r2SCAN run on Ge atom at the Σ3 twist boundary on the (110) plane of bcc Mo, replacing Mo at the most compressed boundary site, coverage of one solute atom per 0.84 nm² (remark: this method missed its lab check) finished: segregation energy from a substitutional site in bulk Mo (negative if bound) = 0.08 eV